Relaxed structures from a DFT study of atomic O adsorbed on Mo(321) precovered with 1.2 C6H6 per nm²

They can include metastable forms and reference structures, such as a clean host or a free molecule. Learned potentials proposed many of the starting structures, and made any amorphous part.

A slab (C12H12Mo99O), relaxed in rev-vdW-DF2 with the first 45 atoms held:
124
Lattice="13.6343 0 0 -5.9991 12.2436 0 0 0 25" pbc="T T F"
Mo 0 0 6
Mo 2.363 1.36 6
Mo 4.727 2.721 6
Mo 7.09 4.081 6
Mo 9.453 5.442 6
Mo -1.818 6.802 6
Mo 0.545 8.162 6
Mo 2.909 9.523 6
Mo 5.272 10.883 6
Mo 9.271 0.291 6.841
Mo 11.635 1.652 6.841
Mo 0.364 3.012 6.841
Mo 2.727 4.373 6.841
Mo 5.09 5.733 6.841
Mo 7.453 7.093 6.841
Mo -3.818 8.454 6.841
Mo -1.454 9.814 6.841
Mo 0.909 11.175 6.841
Mo 4.908 0.583 7.683
Mo 7.272 1.943 7.683
Mo 9.635 3.304 7.683
Mo -1.636 4.664 7.683
Mo 0.727 6.025 7.683
Mo 3.09 7.385 7.683
Mo 5.454 8.745 7.683
Mo 7.817 10.106 7.683
Mo -3.454 11.466 7.683
Mo 0.545 0.875 8.525
Mo 2.909 2.235 8.525
Mo 5.272 3.595 8.525
Mo 7.635 4.956 8.525
Mo 9.998 6.316 8.525
Mo -1.272 7.677 8.525
Mo 1.091 9.037 8.525
Mo 3.454 10.397 8.525
Mo 5.817 11.758 8.525
Mo 9.817 1.166 9.366
Mo 12.18 2.526 9.366
Mo 0.909 3.887 9.366
Mo 3.272 5.247 9.366
Mo 5.636 6.608 9.366
Mo 7.999 7.968 9.366
Mo -3.272 9.328 9.366
Mo -0.909 10.689 9.366
Mo 1.454 12.049 9.366
Mo 3.099 0.117 10.21
Mo 5.457 1.474 10.231
Mo 7.81 2.84 10.221
Mo 10.17 4.198 10.214
Mo -1.092 5.554 10.22
Mo 1.279 6.915 10.211
Mo 3.638 8.278 10.207
Mo 6 9.639 10.216
Mo -5.264 10.995 10.215
Mo 3.482 3.14 11.047
Mo 5.832 4.494 11.049
Mo -3.074 7.206 11.036
Mo -0.708 8.575 11.033
Mo 12.39 0.411 11.067
Mo 1.131 1.779 11.072
Mo 8.186 5.854 11.094
Mo 1.654 9.936 11.085
Mo 4.031 11.304 11.067
Mo 8.026 0.715 11.908
Mo 10.379 2.071 11.904
Mo -0.926 3.406 11.856
Mo 1.442 4.764 11.904
Mo 3.834 6.131 11.868
Mo 6.182 7.513 11.926
Mo 8.55 8.854 11.875
Mo -2.707 10.206 11.869
Mo -0.345 11.585 11.928
Mo -0.521 6.389 12.706
Mo 3.661 1.015 12.77
Mo 6.021 2.335 12.768
Mo 8.354 3.706 12.778
Mo 10.763 5.066 12.763
Mo 1.818 7.771 12.773
Mo 4.197 9.155 12.777
Mo 6.602 10.497 12.793
Mo -4.698 11.852 12.767
Mo 1.583 2.624 13.439
Mo 8.715 6.723 13.45
Mo 12.87 1.269 13.468
Mo 3.991 4.081 13.537
Mo -2.54 8.13 13.523
Mo 2.196 10.77 13.486
Mo 4.522 12.118 13.481
Mo 6.326 5.299 13.645
Mo -0.196 9.35 13.628
Mo 6.251 0.139 14.247
Mo 8.563 1.521 14.231
Mo 10.932 2.895 14.227
Mo -2.23 11.198 14.25
Mo -0.386 4.255 14.349
Mo 4.303 7.093 14.275
Mo 6.813 8.329 14.261
Mo -4.496 9.65 14.326
Mo 2.024 5.627 14.375
C -1.329 8.343 15.626
C 5.213 4.218 15.675
O 0.626 5.122 15.697
H 5.474 3.169 15.837
H -1.042 7.31 15.841
C -2.766 8.668 15.841
C 3.805 4.579 15.901
C 6.283 5.179 15.859
C -0.296 9.339 15.852
C 5.917 6.576 16.075
C -0.704 10.723 16.094
H 7.26 4.824 16.198
H 0.675 9.005 16.23
C -3.102 10.061 16.22
C 3.504 5.981 16.267
H -3.325 7.874 16.348
H 3.196 3.801 16.371
H 6.73 7.253 16.411
C 4.581 6.924 16.461
C -2.055 11.025 16.458
H 0.084 11.414 16.461
H 2.592 6.175 16.842
H -4.042 10.235 16.77
H -2.292 11.975 16.944
H 4.389 7.873 16.967

A slab (C12H12Mo99O), relaxed in rev-vdW-DF2 with the first 45 atoms held:
124
Lattice="13.6343 0 0 -5.9991 12.2436 0 0 0 25" pbc="T T F"
Mo 0 0 6
Mo 2.363 1.36 6
Mo 4.727 2.721 6
Mo 7.09 4.081 6
Mo 9.453 5.442 6
Mo -1.818 6.802 6
Mo 0.545 8.162 6
Mo 2.909 9.523 6
Mo 5.272 10.883 6
Mo 9.271 0.291 6.841
Mo 11.635 1.652 6.841
Mo 0.364 3.012 6.841
Mo 2.727 4.373 6.841
Mo 5.09 5.733 6.841
Mo 7.453 7.093 6.841
Mo -3.818 8.454 6.841
Mo -1.454 9.814 6.841
Mo 0.909 11.175 6.841
Mo 4.908 0.583 7.683
Mo 7.272 1.943 7.683
Mo 9.635 3.304 7.683
Mo -1.636 4.664 7.683
Mo 0.727 6.025 7.683
Mo 3.09 7.385 7.683
Mo 5.454 8.745 7.683
Mo 7.817 10.106 7.683
Mo -3.454 11.466 7.683
Mo 0.545 0.875 8.525
Mo 2.909 2.235 8.525
Mo 5.272 3.595 8.525
Mo 7.635 4.956 8.525
Mo 9.998 6.316 8.525
Mo -1.272 7.677 8.525
Mo 1.091 9.037 8.525
Mo 3.454 10.397 8.525
Mo 5.817 11.758 8.525
Mo 9.817 1.166 9.366
Mo 12.18 2.526 9.366
Mo 0.909 3.887 9.366
Mo 3.272 5.247 9.366
Mo 5.636 6.608 9.366
Mo 7.999 7.968 9.366
Mo -3.272 9.328 9.366
Mo -0.909 10.689 9.366
Mo 1.454 12.049 9.366
Mo 3.098 0.115 10.207
Mo 5.455 1.481 10.209
Mo 7.822 2.835 10.224
Mo 10.186 4.197 10.222
Mo -1.082 5.55 10.219
Mo 1.28 6.924 10.205
Mo 3.637 8.278 10.219
Mo 6 9.64 10.218
Mo -5.265 10.988 10.217
Mo 1.124 1.77 11.034
Mo 3.474 3.138 11.034
Mo -3.073 7.201 11.036
Mo -0.703 8.572 11.043
Mo 12.386 0.408 11.071
Mo 5.833 4.503 11.086
Mo 8.207 5.856 11.07
Mo 1.655 9.95 11.093
Mo 4.038 11.304 11.07
Mo 8.016 0.699 11.91
Mo 10.386 2.066 11.918
Mo -0.894 3.411 11.874
Mo 1.483 4.769 11.869
Mo 3.837 6.158 11.935
Mo 6.2 7.528 11.904
Mo 8.555 8.847 11.877
Mo -2.707 10.192 11.861
Mo -0.352 11.592 11.924
Mo 3.659 0.988 12.732
Mo -0.52 6.404 12.721
Mo -4.694 11.863 12.739
Mo 5.982 2.372 12.787
Mo 8.388 3.696 12.789
Mo 10.783 5.07 12.782
Mo 1.814 7.826 12.783
Mo 4.214 9.167 12.791
Mo 6.572 10.516 12.783
Mo 12.961 1.257 13.431
Mo 6.362 5.344 13.481
Mo 8.689 6.694 13.468
Mo -2.552 8.115 13.53
Mo 2.186 10.794 13.466
Mo 1.669 2.699 13.552
Mo 3.994 3.935 13.63
Mo 4.546 12.141 13.567
Mo -0.216 9.362 13.656
Mo 1.943 5.8 14.247
Mo -2.252 11.169 14.236
Mo 6.19 0.163 14.254
Mo 8.426 1.519 14.252
Mo 11.021 2.847 14.255
Mo -0.322 4.178 14.296
Mo 4.415 6.974 14.252
Mo 6.769 8.343 14.253
Mo -4.535 9.627 14.298
O 10.191 1.221 15.187
C -1.379 8.332 15.645
C 2.842 3.028 15.657
H -1.103 7.292 15.839
C -2.816 8.656 15.845
H 3.143 2.005 15.894
C 1.393 3.326 15.854
C 3.853 4.048 15.868
C -0.341 9.32 15.88
C 3.414 5.428 16.107
C -0.744 10.704 16.111
C 1.034 4.715 16.229
H 0.633 8.987 16.249
C -3.149 10.056 16.205
H 4.826 3.738 16.262
H 0.852 2.529 16.378
H -3.38 7.87 16.356
C -2.102 11.016 16.45
C 2.055 5.698 16.475
H 4.186 6.131 16.487
H 0.041 11.393 16.482
H -4.097 10.239 16.738
H 0.078 4.872 16.755
H -2.336 11.963 16.942
H 1.795 6.646 16.953

A slab (C12H12Mo99O), relaxed in rev-vdW-DF2 with the first 45 atoms held:
124
Lattice="13.6343 0 0 -5.9991 12.2436 0 0 0 25" pbc="T T F"
Mo 0 0 6
Mo 2.363 1.36 6
Mo 4.727 2.721 6
Mo 7.09 4.081 6
Mo 9.453 5.442 6
Mo -1.818 6.802 6
Mo 0.545 8.162 6
Mo 2.909 9.523 6
Mo 5.272 10.883 6
Mo 9.271 0.291 6.841
Mo 11.635 1.652 6.841
Mo 0.364 3.012 6.841
Mo 2.727 4.373 6.841
Mo 5.09 5.733 6.841
Mo 7.453 7.093 6.841
Mo -3.818 8.454 6.841
Mo -1.454 9.814 6.841
Mo 0.909 11.175 6.841
Mo 4.908 0.583 7.683
Mo 7.272 1.943 7.683
Mo 9.635 3.304 7.683
Mo -1.636 4.664 7.683
Mo 0.727 6.025 7.683
Mo 3.09 7.385 7.683
Mo 5.454 8.745 7.683
Mo 7.817 10.106 7.683
Mo -3.454 11.466 7.683
Mo 0.545 0.875 8.525
Mo 2.909 2.235 8.525
Mo 5.272 3.595 8.525
Mo 7.635 4.956 8.525
Mo 9.998 6.316 8.525
Mo -1.272 7.677 8.525
Mo 1.091 9.037 8.525
Mo 3.454 10.397 8.525
Mo 5.817 11.758 8.525
Mo 9.817 1.166 9.366
Mo 12.18 2.526 9.366
Mo 0.909 3.887 9.366
Mo 3.272 5.247 9.366
Mo 5.636 6.608 9.366
Mo 7.999 7.968 9.366
Mo -3.272 9.328 9.366
Mo -0.909 10.689 9.366
Mo 1.454 12.049 9.366
Mo 3.103 0.116 10.232
Mo 5.461 1.476 10.219
Mo 7.822 2.834 10.208
Mo 10.184 4.201 10.216
Mo -1.079 5.55 10.215
Mo 1.284 6.918 10.211
Mo 3.637 8.273 10.227
Mo 5.999 9.644 10.21
Mo -5.27 10.999 10.21
Mo 1.117 1.774 11.037
Mo 3.476 3.126 11.04
Mo 4.021 11.298 11.036
Mo 12.37 0.424 11.081
Mo 5.834 4.491 11.088
Mo 8.208 5.86 11.065
Mo -3.057 7.222 11.069
Mo -0.677 8.572 11.064
Mo 1.656 9.933 11.059
Mo 8.026 0.69 11.873
Mo 10.374 2.075 11.926
Mo -0.895 3.425 11.877
Mo 1.482 4.776 11.875
Mo 3.84 6.136 11.928
Mo 6.208 7.514 11.899
Mo 8.558 8.878 11.894
Mo -2.718 10.2 11.892
Mo -0.346 11.567 11.914
Mo -4.734 11.917 12.739
Mo 3.682 0.949 12.759
Mo 6.004 2.337 12.777
Mo 8.375 3.721 12.778
Mo 10.781 5.057 12.789
Mo -0.517 6.435 12.763
Mo 1.839 7.849 12.786
Mo 4.222 9.135 12.751
Mo 6.54 10.527 12.767
Mo 12.914 1.298 13.456
Mo 1.641 2.702 13.538
Mo 6.376 5.329 13.493
Mo 8.7 6.671 13.479
Mo -2.591 8.029 13.457
Mo 2.269 10.883 13.542
Mo 3.996 3.917 13.623
Mo -0.188 9.427 13.551
Mo 4.565 12.113 13.621
Mo 4.432 6.949 14.244
Mo 6.744 8.327 14.224
Mo -4.593 9.699 14.217
Mo -2.336 10.99 14.228
Mo 6.291 0.041 14.343
Mo 8.479 1.676 14.262
Mo 10.985 2.901 14.257
Mo -0.314 4.229 14.322
Mo 1.947 5.785 14.251
O -0.65 10.683 15.218
C 2.846 2.955 15.637
C 3.507 11.128 15.648
C 1.407 3.271 15.849
H 3.829 10.104 15.85
H 3.13 1.922 15.854
C 3.877 3.954 15.853
C 2.065 11.397 15.862
C 4.504 12.161 15.852
C 10.046 1.29 16.082
C 3.463 5.339 16.093
C 7.686 0.533 16.25
H 4.848 3.625 16.236
C 1.068 4.666 16.224
H 5.491 11.866 16.221
H 1.512 10.585 16.345
H 10.81 2.009 16.45
H 0.855 2.478 16.363
C 8.689 1.535 16.479
C 2.111 5.632 16.464
H 4.248 6.031 16.465
H 6.732 0.678 16.78
H 0.123 4.84 16.764
H 1.868 6.584 16.942
H 8.422 2.48 16.958

A slab (C12H12Mo99O), relaxed in rev-vdW-DF2 with the first 45 atoms held:
124
Lattice="13.6343 0 0 -5.9991 12.2436 0 0 0 25" pbc="T T F"
Mo 0 0 6
Mo 2.363 1.36 6
Mo 4.727 2.721 6
Mo 7.09 4.081 6
Mo 9.453 5.442 6
Mo -1.818 6.802 6
Mo 0.545 8.162 6
Mo 2.909 9.523 6
Mo 5.272 10.883 6
Mo 9.271 0.291 6.841
Mo 11.635 1.652 6.841
Mo 0.364 3.012 6.841
Mo 2.727 4.373 6.841
Mo 5.09 5.733 6.841
Mo 7.453 7.093 6.841
Mo -3.818 8.454 6.841
Mo -1.454 9.814 6.841
Mo 0.909 11.175 6.841
Mo 4.908 0.583 7.683
Mo 7.272 1.943 7.683
Mo 9.635 3.304 7.683
Mo -1.636 4.664 7.683
Mo 0.727 6.025 7.683
Mo 3.09 7.385 7.683
Mo 5.454 8.745 7.683
Mo 7.817 10.106 7.683
Mo -3.454 11.466 7.683
Mo 0.545 0.875 8.525
Mo 2.909 2.235 8.525
Mo 5.272 3.595 8.525
Mo 7.635 4.956 8.525
Mo 9.998 6.316 8.525
Mo -1.272 7.677 8.525
Mo 1.091 9.037 8.525
Mo 3.454 10.397 8.525
Mo 5.817 11.758 8.525
Mo 9.817 1.166 9.366
Mo 12.18 2.526 9.366
Mo 0.909 3.887 9.366
Mo 3.272 5.247 9.366
Mo 5.636 6.608 9.366
Mo 7.999 7.968 9.366
Mo -3.272 9.328 9.366
Mo -0.909 10.689 9.366
Mo 1.454 12.049 9.366
Mo 3.088 0.119 10.215
Mo 5.456 1.477 10.213
Mo 7.819 2.834 10.218
Mo 10.179 4.199 10.216
Mo -1.089 5.556 10.219
Mo 1.276 6.916 10.219
Mo 3.638 8.278 10.218
Mo 5.999 9.639 10.219
Mo -5.267 11 10.213
Mo 12.375 0.41 11.088
Mo 1.108 1.786 11.076
Mo 3.476 3.147 11.062
Mo 5.848 4.496 11.071
Mo 8.214 5.856 11.066
Mo -3.075 7.223 11.079
Mo -0.708 8.588 11.066
Mo 1.664 9.939 11.066
Mo 4.026 11.298 11.057
Mo 8.017 0.684 11.885
Mo 10.356 2.058 11.871
Mo -0.931 3.412 11.872
Mo 1.454 4.785 11.917
Mo 3.829 6.152 11.895
Mo 6.2 7.484 11.881
Mo 8.548 8.868 11.864
Mo -2.721 10.248 11.914
Mo -0.349 11.597 11.891
Mo -0.542 6.402 12.746
Mo 6.563 10.498 12.727
Mo 3.662 0.981 12.77
Mo 6.024 2.334 12.764
Mo 8.381 3.711 12.753
Mo 10.755 5.031 12.752
Mo 1.84 7.771 12.79
Mo 4.202 9.139 12.759
Mo -4.732 11.871 12.792
Mo 1.6 2.631 13.445
Mo 2.136 10.751 13.449
Mo 12.902 1.303 13.538
Mo 3.969 3.97 13.471
Mo 6.31 5.307 13.455
Mo -2.537 8.081 13.523
Mo -0.21 9.422 13.47
Mo 8.722 6.713 13.601
Mo 4.53 12.138 13.603
Mo 6.185 0.176 14.239
Mo 4.379 6.971 14.239
Mo -2.149 11.098 14.225
Mo 8.474 1.533 14.263
Mo 10.902 2.92 14.285
Mo -0.353 4.297 14.341
Mo 2.04 5.631 14.329
Mo 6.681 8.329 14.25
Mo -4.559 9.721 14.281
C 12.163 0.285 15.643
C -3.259 7.086 15.623
O 0.708 5.151 15.688
H -2.35 6.478 15.682
H 7.079 11.928 15.68
C 9.123 6.388 15.804
C 4.916 11.821 15.811
C 9.722 0.333 16.016
C 12.254 1.683 16.028
H 9.128 5.322 16.031
C 7.932 7.153 16.008
C -3.162 8.49 15.989
H 4.923 10.752 16.028
C 9.779 1.786 16.24
C 7.998 8.607 16.23
H -2.186 8.864 16.312
H -0.41 2.062 16.36
C 11.082 2.407 16.431
H 7.06 6.611 16.385
C -4.327 9.22 16.41
H 2.851 12.028 16.382
H 8.948 2.24 16.797
H 7.178 9.062 16.802
H 11.183 3.275 17.087
H -4.217 10.082 17.071

A slab (C12H12Mo99), relaxed in rev-vdW-DF2 with the first 45 atoms held:
123
Lattice="13.6343 0 0 -5.9991 12.2436 0 0 0 25" pbc="T T F"
Mo 0 0 6
Mo 2.363 1.36 6
Mo 4.727 2.721 6
Mo 7.09 4.081 6
Mo 9.453 5.442 6
Mo -1.818 6.802 6
Mo 0.545 8.162 6
Mo 2.909 9.523 6
Mo 5.272 10.883 6
Mo 9.271 0.291 6.841
Mo 11.635 1.652 6.841
Mo 0.364 3.012 6.841
Mo 2.727 4.373 6.841
Mo 5.09 5.733 6.841
Mo 7.453 7.093 6.841
Mo -3.818 8.454 6.841
Mo -1.454 9.814 6.841
Mo 0.909 11.175 6.841
Mo 4.908 0.583 7.683
Mo 7.272 1.943 7.683
Mo 9.635 3.304 7.683
Mo -1.636 4.664 7.683
Mo 0.727 6.025 7.683
Mo 3.09 7.385 7.683
Mo 5.454 8.745 7.683
Mo 7.817 10.106 7.683
Mo -3.454 11.466 7.683
Mo 0.545 0.875 8.525
Mo 2.909 2.235 8.525
Mo 5.272 3.595 8.525
Mo 7.635 4.956 8.525
Mo 9.998 6.316 8.525
Mo -1.272 7.677 8.525
Mo 1.091 9.037 8.525
Mo 3.454 10.397 8.525
Mo 5.817 11.758 8.525
Mo 9.817 1.166 9.366
Mo 12.18 2.526 9.366
Mo 0.909 3.887 9.366
Mo 3.272 5.247 9.366
Mo 5.636 6.608 9.366
Mo 7.999 7.968 9.366
Mo -3.272 9.328 9.366
Mo -0.909 10.689 9.366
Mo 1.454 12.049 9.366
Mo 3.1 0.115 10.207
Mo 5.461 1.472 10.224
Mo 7.818 2.841 10.217
Mo 10.181 4.196 10.22
Mo -1.089 5.557 10.223
Mo 1.277 6.918 10.212
Mo 3.639 8.28 10.206
Mo 6.004 9.64 10.217
Mo -5.263 10.99 10.213
Mo 3.483 3.133 11.041
Mo 5.837 4.494 11.046
Mo -3.071 7.208 11.041
Mo -0.71 8.572 11.039
Mo 12.392 0.418 11.069
Mo 1.13 1.776 11.071
Mo 8.189 5.857 11.093
Mo 1.653 9.939 11.085
Mo 4.032 11.306 11.066
Mo 8.032 0.72 11.906
Mo 10.391 2.077 11.907
Mo -0.89 3.428 11.9
Mo 1.465 4.774 11.878
Mo 3.835 6.13 11.868
Mo 6.185 7.511 11.93
Mo 8.551 8.855 11.882
Mo -2.705 10.21 11.875
Mo -0.348 11.585 11.929
Mo -0.509 6.409 12.741
Mo 3.658 1.029 12.768
Mo 6.029 2.334 12.763
Mo 8.356 3.719 12.783
Mo 10.74 5.089 12.767
Mo 1.808 7.786 12.763
Mo 4.194 9.168 12.774
Mo 6.597 10.489 12.796
Mo -4.699 11.852 12.763
Mo 12.871 1.222 13.481
Mo 1.591 2.614 13.466
Mo 3.997 4.066 13.531
Mo 8.716 6.732 13.457
Mo -2.54 8.139 13.537
Mo 2.192 10.787 13.487
Mo 4.531 12.119 13.484
Mo 6.336 5.292 13.636
Mo -0.194 9.361 13.629
Mo 6.243 0.153 14.247
Mo 8.574 1.535 14.231
Mo 10.912 2.881 14.218
Mo -0.336 4.237 14.218
Mo 4.281 7.121 14.248
Mo 2.013 5.555 14.304
Mo 6.781 8.323 14.266
Mo -4.502 9.659 14.326
Mo -2.235 11.225 14.251
C 5.178 4.302 15.649
C -1.339 8.396 15.64
C 3.737 4.607 15.846
H 5.471 3.269 15.857
C 6.201 5.306 15.868
H -1.05 7.364 15.855
C -2.778 8.709 15.85
C -0.312 9.4 15.859
C 5.779 6.688 16.101
C -0.729 10.78 16.108
H 7.176 4.983 16.245
C 3.387 6.002 16.214
H 0.663 9.074 16.236
C -3.123 10.103 16.219
H 3.184 3.812 16.357
H -3.332 7.914 16.362
C 4.421 6.975 16.462
H 6.558 7.388 16.474
C -2.083 11.072 16.466
H 0.053 11.476 16.477
H 2.436 6.168 16.748
H -4.072 10.276 16.755
H 4.172 7.929 16.931
H -2.332 12.025 16.94
